DFT results

splitting of Zn(C₂H₅)₂* into Zn(C₂H₅)* and C₂H₅* on the (110) face of molybdenum with preadsorbed fluorine at 10.7 × 10¹⁴ cm⁻² (lateral cell area: 1.12 nm²) was studied in harmonic transition-state theory on r2SCAN+rVV10//rev-vdW-DF2 (remark: the same calculation in rev-vdW-DF2 missed its lab check on clean surfaces' barriers; the layer rearranges into a higher form than its reference, and a lower one may exist; an adsorbed state may be short-lived; the layer has a lower arrangement that the search missed; no saddle, as the path falls straight to the products; may be too fast, as any rise to the separated fragments isn't counted), where its log10 kf(200 °C) in s⁻¹ equals 11.2, its log10 kf(300 °C) in s⁻¹ equals 11.4 and its log10 kf(400 °C) in s⁻¹ equals 11.5. the reaction C2H4* → CH2CH* + H* on Ir(111) precovered with 7.8 CH per nm² (1.03 nm² cell) was studied in harmonic transition-state theory on RPBE//rev-vdW-DF2, where its log10 kf(200 °C) in s⁻¹ equals 7.7, its log10 kf(300 °C) in s⁻¹ equals 8.6, its log10 kf(400 °C) in s⁻¹ equals 9.2 and its log10 of the reverse rate constant in s⁻¹ at 300 °C, per site at unit coverages equals 8.3. Within harmonic transition-state theory on RPBE//rev-vdW-DF2, the reaction Ru(EtCp)2* → Ru(EtCp)* + (EtCp)* on Ru(0001) (remark: the path may rise further; only an estimate, as no saddle converged; the reactant is unbound in this method, so this means little) is found to have a log10 kf(200 °C) in s⁻¹ of -7.1, a log10 kf(300 °C) in s⁻¹ of -3.5 and a log10 kf(400 °C) in s⁻¹ of -1.0. Within harmonic transition-state theory on optB88-vdW//rev-vdW-DF2, the dissociation of adsorbed SiHCl₃ into adsorbed SiCl₃ and H on O-covered, Si-terminated tetragonal MoSi₂(112) (12.1 O nm⁻²) (lateral cell area: 1.24 nm²) (remark: the same calculation in rev-vdW-DF2 missed its lab check on clean surfaces' barriers; the surface itself rearranges; the layer has a lower arrangement that the search missed; may include a further rebuilding of the surface; only an estimate, as no saddle converged) is found to have a log10 kf(200 °C) in s⁻¹ of 2.2, a log10 kf(300 °C) in s⁻¹ of 3.9 and a log10 kf(400 °C) in s⁻¹ of 5.1. the H-transfer step from adsorbed CCHCHCHCCH₂CH₂CO to the Rh(111) surface, CCHCHCHCCH₂CH₂CO* → CCHCHCHCCHCH₂CO* + H* was studied in harmonic transition-state theory on r2SCAN+rVV10//rev-vdW-DF2 (remark: the same calculation in rev-vdW-DF2 missed its lab check on barriers; the slab's lower magnetic state isn't used), where its log10 kf(200 °C) in s⁻¹ equals 7.9, its log10 kf(300 °C) in s⁻¹ equals 8.9, its log10 kf(400 °C) in s⁻¹ equals 9.5 and its log10 of the reverse rate constant in s⁻¹ at 300 °C, per site at unit coverages equals 5.9.